Crystal  Symmetry  Case  Method  Remark  Result
amorphous In-Ga-Zn-O (In:Ga:Zn = 3:2:1)  -  In atom (bonded to 6 O at 2.02 to 2.60 Å), defect-free, quenched sample 8  DFT (r2SCAN)  such values missed their lab check, which had only other elements; a learned potential made the glass  ¹¹⁵In nuclear quadrupole coupling constant (C_Q) 314 MHz; asymmetry parameter η of the electric field gradient tensor 0.78
hexagonal Ti2AlN  #194  Ca diffusion via vacancies, on Al's site, paired with a vacancy of Al  optB86b-vdW on r2SCAN geometries  not checked against measurements; activation energies built on it missed their lab check  in-plane migration barrier, (001) plane 0.71 eV; peak energy of the highest impurity–vacancy exchange step, measured from the most strongly bound impurity–vacancy pair 0.71 eV
S diffusion along the Σ7(321)[-111] STGB in fcc Rh  -  -  DFT-PBEsol  the same calculation in r2SCAN missed its lab check  energy of substitutional S above the most favourable S configuration there 0.00 eV; energy of the S_Rh–v_Rh pair above the most favourable S configuration there 0.77 eV; ΔE_int for S (interstitial or interstitialcy, relative to the most stable S state there) 0.09 eV
(0001) face of wurtzite-structure ZnO after hydroxylation, carrying 5.6 OH bridges per nm²  -  surface O atom (bonded to H and Zn, and to Al of the adsorbate; donating an H bond to O; 0.6 Å above the adsorbate-free surface's top heavy atom) beside reacted AlEt3 (split into C4H10Al (on O) and C2H5 (on Zn)), coverage 0.92 per nm²  PBEsol ΔSCF on r2SCAN+rVV10 geometries  its lab check passed, but had no case like this; the slab has an unscreened polarization field; the slab's own field lowers the top's lines by roughly 0.2 eV against the substrate's; other products may be lower  O 1s BE (vs. E_vac of the adsorbate-free surface, one-point calibration to experiment) 534.65 eV; O 1s binding energy shift relative to the substrate peak 1.12 eV
reaction Cu(iPr-amd)* → Cu* + iPr-amd* on Al-terminated θ-CuAl2(001) precovered with 1.1 iPr-amd per nm²  -  1.83 nm² cell, iPr-amd: N,N'-diisopropylacetamidinate  rev-vdW-DF2  the barrier may be too high, as the path starts above the reactants' lowest state; the saddle has no imaginary mode on a rigid slab; the surface itself rearranges; the layer rearranges into a higher form than its reference, and a lower one may exist  transition-state Cu–N bond length for the bond being broken 2.69 Å; net charge on the adsorbate at the saddle point (Bader partitioning) -1.71 e; ZPVE correction to the forward barrier height -0.04 eV
interstitial H near the interface of Al2O3 on cation-terminated In0.5Ga0.5As(001)  -  4.3 Å into the In0.5Ga0.5As from interface 1, the upper cation-terminated (001) face of In0.5Ga0.5As against Al2O3, bonded to 1 As at charge +1, bonded to 1 Ga at charge -1  DFT (r2SCAN)  one site in one model; its depth differs with its charge; the same calculation in HSE06 missed its lab check  disproportionation energy U_eff for 2 D^q → D^(q+1) + D^(q−1), q = 0 -0.62 eV
θ_O = 0.5 ML on Mo(110), threefold hollow sites, (2×1)  -  band of the up-and-down vibration of H bonded to three Mo (mixed with the in-plane vibration of H bonded to three Mo; one mode per cell) at the reacting site after the step H2S → SH* + H* (H2S dissociates at a bond to H), 1.1 nm² cell  r2SCAN+rVV10  such values missed their lab check in r2SCAN+rVV10; the product may have lower forms  harmonic frequency 1364 cm^-1; ν̃_harm with H replaced by ²H 965 cm^-1
4H-silicon carbide  -  antisite C on the Si sublattice neighboring the C self-interstitial, in its lowest form at each charge  DFT (r2SCAN)  the spin is unsure; not checked against measurements  relaxation volume ΔV_rel of the 0 charge state 1.5 Å3; biaxial strain coefficient of the formation energy, (001) plane, tensile strain positive, charge state q = 0 -15 meV/%; minimum ∂E_form/∂ε over orientations, uniaxial tension along [100] with lateral relaxation, charge state 0 -79 meV/%; dE_f/dε for uniaxial stress ∥ [100] (ε > 0 in tension, q = 0, max. over orientations) 140 meV/%
the reaction SiH2Cl2* → SiH2Cl* + Cl* on Ni-terminated δ-Ni2Si(100) (axes b < a < c) precovered with 5.7 CO per nm²  -  1.05 nm² cell  RPBE//rev-vdW-DF2  the layer rearranges into a higher form than its reference, and a lower one may exist; an adsorbed state may be short-lived; the barrier may be too high, as the path starts above the reactants' lowest state; the saddle has no imaginary mode on a rigid slab; the barrier may be too low, as DFT didn't follow the whole path  activation energy (E_a) relative to the adsorbed reactant state 1.14 eV
HF/hydroxylated β-Ga2O3(010) (HF coverage 2.9 nm⁻², initial terminal OH 5.8 nm⁻², initial bridging OH 5.8 nm⁻²)  -  1.37 nm² cell  r2SCAN+rVV10  from a provisional projection; the starting surface has a lower form  ⟨ICOHP⟩ of F–Ga bonds, added F bound to 1 Ga -5.54 eV; mean F-Ga bond order (ICOBI) for added F bonded to 1 Ga 0.47
single As atom adsorbed on a suspended 2H-WSe2 monolayer  -  -  r2SCAN+rVV10  the same atoms are lower as another defect; not checked against measurements  binding energy of the free neutral atom to the sheet (positive if bound) 0.21 eV
hexagonal boron nitride  -  antisite N on the B sublattice, net spin 0 μB at charge 0 and 1 μB at charge -1  HISS  a lower electronic state was found; the same atoms are lower as another defect; one vibration describes it poorly; such values missed their lab check  mean number of phonons emitted (Huang–Rhys factor) on relaxing in charge state 0 from the charge -1 geometry 38; accepting-mode phonon energy ħΩ for charge state 0, along the 0/-1 configuration coordinate 73 meV; accepting-mode phonon energy ħΩ for charge state -1, along the 0/-1 configuration coordinate 36 meV; photoluminescence linewidth at 0 K for recombination of a valence-band hole with the defect in charge state -1 0.61 eV
a-GaZnO (Ga:Zn = 2:1)  -  Ga atom (bonded to 4 O; 3.90 Å from the defect) at interstitial H (charge +1; as a hydroxyl; nearest metals Zn at 2.3 Å, Ga at 2.4 Å, Ga at 2.9 Å, Zn at 3.0 Å and Ga at 3.1 Å)  LAK on r2SCAN geometries  such values missed their lab check; a learned potential made the glass; includes a lasting rearrangement of the glass  quadrupole interaction constant C_Q of the ⁷¹Ga nucleus 22.6 MHz
HfO2  Pca21  Ti on Hf's site next to Zr on Hf's site, charge -1, spin 1/2, about C1 symmetry, nucleus: Zr with 7 O at 2.04 to 2.30 Å, part of the defect, 3.73 Å from the atom with the most spin  r2SCAN on HSE06 geometries  hardly checked against measurements for such a metal; the electron may be partly the host's own; the isotropic part lacks core polarization; in a test radical the isotropic part was over 25% off the all-electron value  axial hyperfine parameter b of ⁹¹Zr (defined by A∥ = a + 2b) -0.28 MHz
unmodified iridium (111)  -  ordered monolayer of the phosphonic acid C12H27O3P (R-PO(OH)2 → RPO3H* + ½ H2, R = dodecyl)  BEEF-vdW on rev-vdW-DF2 geometries  not checked against measurements; a thicker slab probably binds a little more strongly; a small difference, which magnifies errors  incremental reaction energy per added molecule (4.49 → 5.24 nm⁻², negative if exothermic) -2.0 eV
O interstitial near the amorphous Al2O3/amorphous InGaZnO4 interface  -  4.4 Å into the amorphous InGaZnO4 from interface 1, bonded to 2 O at charge +2, bonded to 2 Ga + 1 Zn at charge -2, Fermi level at the VBM of amorphous InGaZnO4, against O2 molecules  hybrid DFT (HSE06)  one site in one model; the defect moves or rebonds away from this site; not checked against measurements  E_f (q = 0) 0.67 eV
short-circuited capacitor of tetragonal P4mm BaTiO3(001) with VN(001) electrodes  -  16 cation planes thick, ending in TiO2 below and BaO above, rock-salt VN strained to fit the film, abrupt single-domain model, polarized toward the top interface  PBEsol on r2SCAN+rVV10 geometries  the same calculation in HSE06 missed its lab check; carriers spilled into the film in r2SCAN+rVV10, so barriers and fields reflect a pinned band edge, not the interface  φ_Bn at the interface where P points from the electrode into the film -0.17 eV; electron SBH at the interface on the head side of the polarization vector -0.08 eV; Schottky barrier for holes Φ_Bp (P away from the contact) 2.00 eV; hole barrier Φ_h at the interface with positive bound polarization charge 1.91 eV
[Al(H2O)6]³⁺(aq) + C6H15NO3(aq) ⇌ [Al(C6H15NO3)(H2O)5]³⁺(aq) + H2O  -  ligand, in any protonation state: triethanolamine  r2SCAN-D4/SMD//B3LYP-D4 with no outer waters  the same calculation in ωB97M-V/SMD missed its lab check; the method's mean absolute error on like measurements is 10.1 log units  log10 of the complex formation constant at 25 °C 14.2
complexation reaction [WO4]²⁻ + C6H6O3 = [WO3(C6H5O3)(OH)]²⁻ in water  -  ligand, in any protonation state: maltolate  ωB97M-V/SMD//B3LYP-D4 with 12 explicit outer waters  not checked against measurements, and ωB97M-V/SMD's mean absolute error on binding constants is 2.5 log units  log10(K_eq) at T = 25 °C 1.9; Δ_rG⦵(25 °C) -11.1 kJ mol⁻¹
W substituting for Ti at the coincidence interface of C54 TiSi2(001) with Ta-terminated WC-type TaN(0001)  -  one solute atom per 1.38 nm², matched at 7:19 surface cells, rotated by 4.2°, TaN strained by -1.2% and -1.8%, with a the shortest axis and c the longest  DFT (r2SCAN)  this method missed its lab check; an idealized interface, with no sites tried inside the TaN; the host has moments that may be an artifact; the conductor would break within itself first  Rice-Wang ΔW_sep per solute, solute retained on the cleaved TaN surface (< 0 embrittling) 2.70 eV; solute-induced change in the work of separation per unit area, with the solute left on the TaN fracture surface 0.31 J m-2
amorphous In-Ga-Zn-O (In:Ga:Zn = 1:4:1)  -  O atom (bonded to 1 In and 2 Ga at 1.84 to 2.14 Å), defect-free, quenched sample 4  DFT (r2SCAN)  such values missed their lab check; a learned potential made the glass  NQCC C_Q for ¹⁷O 3.25 MHz; asymmetry parameter η of the electric field gradient tensor 0.61
α-AlF3(01-12) with one added AlF3 unit  -  reaction Al* + F* + Hdmae(g) → Al(dmae)* + HF(g) (dmae = 2-dimethylaminoethoxide) at the added Al atom (originally bonded to 5 F), 1.92 nm² cell  RPBE//r2SCAN+rVV10  not checked against measurements  energy of reaction for ligand uptake 0.10 eV
a free-standing (001) film of 6 cation layers cut from monoclinic (P21/c) Hf0.5Zr0.5O2  -  Hf and Zr in alternate planes, 2×1 cell, bare, doped with 1 Si for Hf per 53 Å² cell, dopants in the second cation layer at the face with the lower vacuum level before doping  r2SCAN+rVV10  not checked against measurements; the k-mesh can miss a band edge  ionisation energy at the face with the higher vacuum level before doping 7.77 eV; vacuum level minus VBM at the face whose vacuum level was lower before doping 7.37 eV; E_A at the face with the higher vacuum level prior to doping 3.64 eV; χ at the face whose vacuum level was lower before doping 3.23 eV; calculated electronic band gap (counting any surface states) 4.14 eV
quartz (silica)  #154  F substitutional on O neighboring a Mg substitutional on Si, in its lowest form at each charge  HSEsol  not checked against measurements  relaxation volume ΔV_rel of the 0 charge state 17.0 Å3
cubic HfC (hafnium carbide)  #225  Zn interstitial  PBEsol on r2SCAN geometries  not checked against measurements  E_sol(Zn) vs. bulk Zn 6.39 eV
clean (111)-oriented Cu2O surface  -  surface Cu atom (bonded to O, and to Cl of the adsorbate; 0.7 Å below the adsorbate-free surface's top heavy atom) beside reacted SiMe3Cl (split into C3H9Si (on Cu and O) and Cl (on Cu)), coverage 0.81 per nm²  r2SCAN+rVV10  another termination may be more stable; the surface is metastable, as it has a lower form; includes a rearrangement of the slab; other products may be lower  d(Cu–O) 1.85 Å; Cu–Cl bond length to the adsorbate 2.10 Å
zinc-blende InP  F-43m  Sn on In's site next to a vacancy of In, in its lowest form at each charge  DD-r2SCAN  -  trace of the relaxation volume tensor for q = -2, E_F at the VBM -20.9 Å3; relaxation volume at charge -2, Fermi level at the bottom of the conduction band -49.0 Å3; (dE_f/dε_∥)_min over orientations, (001) biaxial strain, tension positive, q = -2, E_F = E_VBM 78 meV/%; maximum dE_f/dε over defect orientations for biaxial tensile strain in the (001) plane, q = -2, E_F at the VBM 88 meV/%; lowest slope of formation energy vs. tensile strain among defect orientations, uniaxial stress along [110], charge -2, Fermi level at the valence band maximum 35 meV/%; formation energy change per unit tensile strain under [110] uniaxial stress, highest value over orientations, q = -2, E_F at the valence band maximum 44 meV/%
surface reaction NH3* + O* → NH2* + OH* on the Al-terminated Ni2Al3(10-11) surface  -  -  RPBE//rev-vdW-DF2  not checked against measurements  ΔE_r (each adsorbed species calculated separately) -0.28 eV
Si_2O≡Si• defect near the interface of the Al-doped HfO2/SiO2/Si(001) stack  -  0.4 Å into the Si from interface 4, the lower (001) face of Si against SiO2, total charge 0, reaction: Si• + H2 → Si-H + H  RPBE  one path at one site in one model; the released atom ends up bonded, not free; an end point may not be fully relaxed; the path dips below its start; the reactants have a lower arrangement; the same calculation in HSE06 missed its lab check  ΔE = E_final − E_initial -0.08 eV
a-SiOCN (11 at.% H, Si40O40N18C10H14 supercell)  -  reaction Si-N + H2S → Si-SH + H-N of one molecule with one Si-N bond, at one 1.74 Å bond picked for a low transition state, with the attacked Si bonded to 1 O, 1 N and 2 C, and the leaving N to 1 H and 2 Si at angles of 113° and 121° to the bond  r2SCAN+rVV10  this method missed its lab check on reaction energies; the glass is a bond-switching model; the attacked bond doesn't fully break  ΔG_rxn (25 °C, each gas at 1 bar) 0.83 eV; ΔG_rxn (400 °C, each gas at 1 bar) 1.44 eV; ΔG_rxn (900 °C, each gas at 1 bar) 2.21 eV
Ge(111) with a full layer of H, one on each top Ge atom  -  etch step (*Ge)3GeCl + H2O(g) → (*Ge)2GeCl(OH) + *GeH (H2O breaking the Ge-Ge back bond), 1.25 nm² cell  rev-vdW-DF2//r2SCAN+rVV10  r2SCAN+rVV10 missed its lab check on barriers  forward activation barrier starting from the adsorbed reactant 2.15 eV; transition state energy with respect to the separated reactants 1.95 eV; reverse activation energy 1.11 eV
SiO2/Si3N4 stack  -  N dangling bond (backed by two Si) with Se in place of the N (charge +1; spin moment 1 μB; 5.5 Å into the amorphous Si3N4 from the interface; nearest its centre are Se at 0.0 Å, Si at 2.3 Å and Si at 2.3 Å) in a stack  PBEsol on HSE06 geometries  atoms' shifts narrowly missed their lab check; one small model of the interface  initial-state Si 2p core-level shift (CLS) in binding energy due to the defect for a single atom at 3.5 Å from its centre (higher in value of 2 inequivalent sites there) 0.72 eV